First-principles data

- rhombohedral Co2AuSn4 in R-3m: r2SCAN a-axis lattice constant 4.159 angstrom, unit-cell parameter c 27.07 angstrom
- Cd3Zn4Se7 in R3: r2SCAN a-axis lattice constant 10.96 angstrom, unit-cell parameter c 10.16 angstrom
- tetragonal BeCdGe2P4 in I-4: r2SCAN a-axis lattice constant 5.443 angstrom, unit-cell parameter c 10.74 angstrom
- ScRuCoP2 in I-4m2: r2SCAN a-axis lattice constant 3.799 angstrom, unit-cell parameter c 9.421 angstrom, calculated density 6.521 g/cc, average nearest-neighbor distance ⟨dNN⟩ 2.379 angstrom, minimum atomic pair distance r_min 2.225 angstrom
- orthorhombic calcium difluoride in Pnma, Sc on the Ca site, 1 in every 8 substituted: r2SCAN a-axis lattice constant 5.929 angstrom, cell length b 3.562 angstrom, unit-cell parameter c 6.935 angstrom, mean distance between the dopant and its 7 nearest neighbours 2.269 angstrom, volume change per atom -0.551 %
- cubic CsYbBr3 in Pm-3m, Cl on the Br site, 1 in every 24 substituted: HSE06 a-axis lattice constant 5.778 angstrom, mean distance between the dopant and its 2 nearest neighbours 2.778 angstrom, volume change per atom -0.548 %
- Ba2InSbSe5 in P21, Br substituting for Se (next to 1 In and 2 Sb), 1 in 20: r2SCAN (remark: doubtful: the cells may differ in a second way, such as a distortion that only some of them made, so their differences needn't come from the stated change) a-axis lattice constant 4.449 angstrom, cell length b 13.23 angstrom, unit-cell parameter c 9.781 angstrom, mean distance between the dopant and its 3 nearest neighbours 3.377 angstrom, volume change per atom 1.702 %
- InYAl2N4 in P3m1, under +3% of biaxial strain in the (0001) plane (on the ordered crystal's own axes): PBEsol a-axis lattice constant 3.472 angstrom, unit-cell parameter c 10.60 angstrom
- trigonal HfTi4NbN6 in P3m1, Mn on the Ti site (site 1 of 4), 1 in every 16 substituted: PBEsol a-axis lattice constant 3.033 angstrom, unit-cell parameter c 14.88 angstrom, mean distance between the dopant and its 6 nearest neighbours 2.161 angstrom, volume change per atom 0.204 %
- trigonal La9In3N2 in P-3m1: r2SCAN a-axis lattice constant 7.278 angstrom, unit-cell parameter c 8.919 angstrom
- triclinic Hf3MoC4 in P-1: r2SCAN a-axis lattice constant 3.223 angstrom, cell length b 5.575 angstrom, unit-cell parameter c 5.591 angstrom
- monoclinic La4InCl5 in C2/m: r2SCAN a-axis lattice constant 18.34 angstrom, cell length b 4.078 angstrom, unit-cell parameter c 9.035 angstrom
- tetragonal HfVGa in I4/mmm: r2SCAN a-axis lattice constant 3.695 angstrom, unit-cell parameter c 14.66 angstrom
- 1T-niobium(IV) sulfide, Ge on the S site, 1 in every 18 substituted: r2SCAN+D3(BJ) a-axis lattice constant 3.361 angstrom, unit-cell parameter c 5.797 angstrom, volume change per atom -1.917 %
- rhombohedral Pt2PdSi4 in R-3m, Ir on the Pt site, 1 in every 8 substituted: r2SCAN a-axis lattice constant 3.844 angstrom, unit-cell parameter c 26.01 angstrom, mean distance between the dopant and its 8 nearest neighbours 2.477 angstrom, volume change per atom -0.405 %
- triclinic Li2AgMnCl6 in P1: r2SCAN a-axis lattice constant 6.271 angstrom, cell length b 6.351 angstrom, unit-cell parameter c 6.808 angstrom
- orthorhombic BeHgZnS3 in Imm2: HSE06 a-axis lattice constant 3.750 angstrom, cell length b 3.758 angstrom, unit-cell parameter c 16.72 angstrom
- rhombohedral GeSi11 in R3, Al on the Ge site, 1 in every 4 substituted: r2SCAN a-axis lattice constant 6.662 angstrom, unit-cell parameter c 19.10 angstrom, mean distance between the dopant and its 4 nearest neighbours 2.427 angstrom, volume change per atom 0.285 %
- tetragonal germanium(IV) selenide in I-42d, Zn on the Ge site, 1 in every 10 substituted: r2SCAN a-axis lattice constant 5.785 angstrom, unit-cell parameter c 9.828 angstrom, mean distance between the dopant and its 4 nearest neighbours 2.438 angstrom, volume change per atom -2.829 %
- orthorhombic Al6PAs5 in C222, Zn on the Al site (next to 3 As and 1 P), 1 in every 12 substituted: r2SCAN a-axis lattice constant 5.611 angstrom, cell length b 17.06 angstrom, unit-cell parameter c 5.627 angstrom, mean distance between the dopant and its 4 nearest neighbours 2.447 angstrom, volume change per atom -0.121 %
- tetragonal Rh3Pt in P4/mmm: r2SCAN a-axis lattice constant 2.712 angstrom, unit-cell parameter c 7.700 angstrom, calculated density 14.77 g/cc, average nearest-neighbor distance ⟨dNN⟩ 2.683 angstrom, minimum atomic pair distance r_min 2.673 angstrom
- monoclinic La2PdNiCu in P2_1/m: r2SCAN a-axis lattice constant 7.346 angstrom, cell length b 4.194 angstrom, unit-cell parameter c 7.719 angstrom, calculated density 7.704 g/cc, average nearest-neighbor distance ⟨dNN⟩ 2.725 angstrom, angle β between the conventional lattice vectors a and c 113.4 °
- monoclinic Ca6IrAg5 in C2/m: r2SCAN a-axis lattice constant 5.112 angstrom, cell length b 15.36 angstrom, unit-cell parameter c 7.317 angstrom
- ScSi in Pnma, Al substituting for Si, 1 in 16: r2SCAN a-axis lattice constant 7.413 angstrom, cell length b 3.684 angstrom, unit-cell parameter c 5.357 angstrom, mean distance between the dopant and its 2 nearest neighbours 2.456 angstrom, volume change per atom 0.998 %
- Ag3InSn2 in Cmcm: r2SCAN a-axis lattice constant 11.14 angstrom, cell length b 8.548 angstrom, unit-cell parameter c 5.639 angstrom, calculated density 8.363 g/cc, average nearest-neighbor distance ⟨dNN⟩ 2.853 angstrom, minimum atomic pair distance r_min 2.819 angstrom
- ZnTa2O6 in P42/mnm, Cd substituting for Ta, 1 in 8: r2SCAN a-axis lattice constant 4.752 angstrom, unit-cell parameter c 9.262 angstrom, mean distance between the dopant and its 6 nearest neighbours 2.175 angstrom, volume change per atom 1.321 %
- monoclinic Sc6SiSe5 in C2/m: r2SCAN a-axis lattice constant 6.698 angstrom, cell length b 11.62 angstrom, unit-cell parameter c 6.712 angstrom, calculated density 4.672 g/cc, average nearest-neighbor distance ⟨dNN⟩ 2.655 angstrom, angle β between the conventional lattice vectors a and c 109.5 °
- hexagonal TiCrAs in P-62m, Al on the As site (next to 6 Cr and 3 Ti), 1 in every 9 substituted: PBEsol a-axis lattice constant 6.569 angstrom, unit-cell parameter c 3.294 angstrom, mean distance between the dopant and its 9 nearest neighbours 2.488 angstrom, volume change per atom 0.509 %
- rhombohedral InAl3P2As2 in R3m, Te on the P site (next to 1 Al and 3 In), 1 in every 8 substituted: r2SCAN a-axis lattice constant 4.038 angstrom, unit-cell parameter c 39.73 angstrom, mean distance between the dopant and its 4 nearest neighbours 2.765 angstrom, volume change per atom 1.799 %
- Zr3Ni2Si4 in C2/m: r2SCAN a-axis lattice constant 9.688 angstrom, cell length b 3.919 angstrom, unit-cell parameter c 7.670 angstrom, calculated density 6.056 g/cc, average nearest-neighbor distance ⟨dNN⟩ 2.407 angstrom, angle β between the conventional lattice vectors a and c 108.6 °
- tetragonal Cu2ZnAlTe4 in I-42m, S on the Te site, 1 in every 16 substituted: r2SCAN a-axis lattice constant 5.902 angstrom, unit-cell parameter c 12.14 angstrom, mean distance between the dopant and its 4 nearest neighbours 2.328 angstrom, volume change per atom -2.289 %
- CdI2-type SiS2 in P-3m1, Rh substituting for Si, 1 in 9: r2SCAN+D3(BJ) a-axis lattice constant 3.309 angstrom, unit-cell parameter c 5.613 angstrom, mean distance between the dopant and its 6 nearest neighbours 2.339 angstrom, volume change per atom -2.014 %